[r2SCAN+rVV10] LiAlSi2N4 [Pc]: net magnetic moment μ = 0.0 μB per atom
[r2SCAN+U] MgZnMo4O8 [F-43m]: modulus of rigidity (G) = 42 GPa, tensile modulus = 117 GPa
[DFT-r2SCAN] LiSr2TcO6 [I4/m]: ε_elec from r2SCAN = 5.24
[DFT-HSE06] Mg3MoO6 [R3]: net magnetic moment μ = 0.0 μB per atom
[DFT-HSE06] Zn2SnSiN4 [Pmn21]: computed minimum direct energy gap = 2.56 eV, computed Eg^SOC = 2.56 eV
[DFT-r2SCAN] CuGaAl2Si2O10 [Pca21]: net magnetic moment μ = 0.0 μB per atom
[r2SCAN+rVV10] RbNaNi2Rh2AlSi3 [P4mm]: theoretical density = 4.96 g/cc, decomposition energy (negative if stable) = 143 meV/atom, cohesive energy of the solid = 4.62 eV atom⁻¹, DOS at EF = 0.42 per eV per atom
[r2SCAN+rVV10] AcCu3(010) slab [Immm]: work function φ = 2.4 eV
[DFT-r2SCAN] Ba4Sc2Nb10O17F2 [I4/mmm]: enthalpy of formation = -2.9 eV atom⁻¹
[HSEsol] Cu12Hg5BeSn6Se18S6 [P1]: volume per atom = 23 Å³ per atom
[DFT-r2SCAN] CoHf2N4 [Fd-3m]: net magnetic moment μ = 0.0 μB per atom
[DFT-r2SCAN] Mg2SnS4 [Pnma]: volume per atom = 22 Å³ per atom
[the study of a defect (r2SCAN, against HSE06's band edges, with one trapped carrier's self-interaction removed)] BaO3 [Aea2], Cs on Ba's site: ΔHf of the defect at EF = E_VBM + Eg/2 in its most favorable growth limit = -0.31 eV
[DFT-r2SCAN] PdPtGa2Al [P3m1]: enthalpy of formation = -0.7 eV atom⁻¹
[DFT-HSE06] ZrGe2O6 [P-31m]: computed minimum direct energy gap = 5.50 eV, computed Eg^SOC = 5.32 eV
[r2SCAN+rVV10] CaSn2Te4 [R-3m]: net magnetic moment μ = 0.0 μB per atom